| Formula | Space group | Case | Method | Remark | Result |
|---|---|---|---|---|---|
| LaPdSi2 | Cmcm | (001) surface | learned potential, on a structure that it relaxed and DFT didn't | - | H adsorption energy from a machine-learned potential (structure relaxed with the same potential) -0.47 eV; CH₃ adsorption energy from relaxation with a machine-learned potential 0.22 eV |
| (11-20) NiAs-type nickel polonide surface | - | spin-unpolarized | r2SCAN+rVV10 | - | surface energy σ 0.70 J/m^2 |
| dysprosium iron nickel silicide (DyFeNiSi₂) | #119 | spin-unpolarized | DFT (r2SCAN) | - | density ρ 7.60 g/cm^3; Fermi-level density of states 0.432 per eV per atom |
| sodium nickel silicide (NaNiSi) | #129 | - | r2SCAN+rVV10 | - | density ρ 3.50 g/cm^3; E_hull (compound itself excluded from the hull) 102 meV per atom; cohesive energy Ec 3.84 eV atom⁻¹; Fermi-level density of states 0.32 per eV per atom |
| two-thirds H-terminated, one-third Sb-terminated Si(111) surface held at −1% strain | - | - | LDA | - | E_graft -0.252 eV per site |
| InP with 20% AlP, doped with 10^18.3 cm⁻³ Mg, grown at 720 °C with anion share 0.9 and 10^−1 bar of hydrogen, annealed at 550 °C | - | - | r2SCAN | - | log₁₀ of the hole density in cm⁻³ 18.17; acceptor transition level relative to the VBM 0.0446 eV; log₁₀ of the concentration of compensating charges in cm⁻³ 14.39; log₁₀ of the solute saturation concentration in cm⁻³ 17.86; supersaturation Δμ 0.150 eV |
| potassium rhenium selenide (K₂Re₃Se₆) | #15 | - | DFT (r2SCAN) | - | density ρ 6.77 g/cm^3; E_hull (compound itself excluded from the hull) -132 meV per atom; cohesive energy Ec 4.39 eV atom⁻¹ |
| Si₂(CN₂)N₂ | #41 | compare: mixture | RPBE against the same mixture | - | RPBE energy relative to the mixture of competing phases 85 meV per atom |
| MgGa₂GeO₆ | #146 | - | r2SCAN+rVV10 | - | formation energy per atom -2.26 eV atom⁻¹ |
| C54 TiGe2 | Fddd | (111) surface | DFT (r2SCAN) | - | surface energy σ 1.26 J/m^2 |
| zinc-doped GaSb with a dopant concentration of 10^20.01 cm⁻³, annealed at 400 °C after growth at 700 °C, an anion share of 0.7 and a hydrogen partial pressure of 10^−1 bar | - | - | HSE (33% exact exchange) defect energies in mass action | - | log₁₀ of the hole density in cm⁻³ 20.01; log₁₀ of the concentration of compensating charges in cm⁻³ 16.67; log₁₀ of the solute saturation concentration in cm⁻³ 20.55; supersaturation Δμ -0.340 eV |
| CsTlGe₂Cl₆ | #146 | - | hybrid DFT (HSE06) | - | computed Eg^dir 3.77 eV |
| Ta₂Co intermetallic | #140 | (211) surface plane, spin-unpolarized | DFT (r2SCAN) | - | surface energy σ 2.83 J/m^2 |
| sodium platinum boride (NaPt₃B) | #221 | (210) surface plane | r2SCAN+rVV10 | - | surface energy σ 1.69 J/m^2 |
| holmium nickel phosphide (HoNi₂P₂) | #139 | (103) surface plane | DFT (r2SCAN) | - | molecular H₂ adsorption energy (DFT, r2SCAN) -0.19 eV |
| sodium-doped SnS with a dopant concentration of 10^19.7 cm⁻³, annealed at 350 °C after growth at 500 °C, an anion share of 1 and a hydrogen partial pressure of 10^−4 bar | - | - | r2SCAN | hydrogen from H2 or its compound with the anion, whichever gives it the lower chemical potential; in holes, at the solubility limit | log10 doping limit (cm⁻³) 20.48 |
| lanthanum copper arsenide (LaCuAs₂) | #129 | - | DFT (r2SCAN) | - | net spin moment 0.00 μB/atom |
| Ca–Si–GaAs(110) junction with 3 atomic planes of Si | - | - | DFT (PBEsol) | - | midgap state density (log10) 13.42 per eV and cm²; interfacial separation energy 2.69 J/m^2 |
| Pt/Re/Os(0001) (ε = −0.6%, T = 170 °C) | - | - | RPBE | - | mean d-band energy -2.88 eV; lowest ΔE for place exchange with the second layer 0.33 eV; ΔE for CO adsorption -0.943 eV |
| Si, doped with 10^19 cm⁻³ Ga, grown at 1100 °C | - | - | r2SCAN | - | log₁₀ of the hole density in cm⁻³ 19.00; supersaturation Δμ -0.555 eV |
| Ti2CuCd | P4mm | (001) surface | learned potential, on a structure that it relaxed and DFT didn't | - | E_ads(H) from an ML potential on its own relaxed geometry without DFT relaxation -0.34 eV; CH₃ adsorption energy from a machine learning potential (structure relaxed with that potential, not DFT) 0.99 eV; MLIP adsorption energy of H relative to that of CH₃ (MLIP-relaxed structure, no DFT relaxation) -1.33 eV |
| lanthanum rhenium silicide (LaRe₄Si₂) | #65 | - | DFT (PBE) | - | mean atomic volume 17.6 A^3/atom |
| surface of NC–Si–NH–Si–OH dimer units | - | - | DFT (PBE) | - | strain plus steric repulsion energy 0.10 eV per dimer |
| Al2O3: the α-Al2O3(0001) surface with 1 Cl, 1 F and 2 H added, and 1 O removed, structure f0c656 | - | - | PBEsol | - | energy change from the start -1.03 eV |